Calculated properties

## HfOS (No. 198)
r2SCAN results
computed smallest direct band-gap energy E_g,dir: 3.98 eV

## LiCuIn2Te4 (I-4)
HSE06 results
computed smallest direct band-gap energy E_g,dir: 1.58 eV
computed band gap with SOC: 1.31 eV

## Zn₂GaV₃O₁₁ (No. 2)
HSE06 results
computed smallest direct band-gap energy E_g,dir: 4.22 eV

## chalcopyrite ZnSiAs₂ (No. 122)
HSE06 results
computed smallest direct band-gap energy E_g,dir: 1.77 eV
computed band gap with SOC: 1.70 eV
observed: smallest direct gap 2.13 eV (chalcopyrite, 298 K), band gap 1.7 eV (chalcopyrite, 298 K)

## CaMn₃(P₂O₇)₂ (No. 14)
HSE06 results
computed smallest direct band-gap energy E_g,dir: 5.39 eV

## BiAsTeSe₂ (No. 160)
HSE06+D3 results
computed smallest direct band-gap energy E_g,dir: 0.38 eV
computed band gap with SOC: 0.12 eV
crystallographic density D_x: 7.36 g/cc
decomposition energy (negative if stable): 6 meV per atom

## ZrGeO₄ (No. 88)
HSE06 results
computed smallest direct band-gap energy E_g,dir: 5.93 eV
computed band gap with SOC: 5.78 eV

## BaTiTeO6 (P312)
HSE06 results
computed smallest direct band-gap energy E_g,dir: 4.16 eV

## SrCa(O₂)₂ (No. 5)
HSE06 results
computed smallest direct band-gap energy E_g,dir: 5.63 eV

## YAG (Y₃Al₅O₁₂) (No. 230)
HSE06 results
computed smallest direct band-gap energy E_g,dir: 6.26 eV
observed: band gap 6.5 eV

## TiVI₆ (No. 146)
HSE06 results
computed smallest direct band-gap energy E_g,dir: 1.34 eV
computed band gap with SOC: 1.28 eV

## Cu₂CdGeTe₃S (No. 8)
HSE06 results
computed smallest direct band-gap energy E_g,dir: 0.84 eV
computed band gap with SOC: 0.72 eV
crystallographic density D_x: 5.70 g/cc
decomposition energy (negative if stable): 24 meV per atom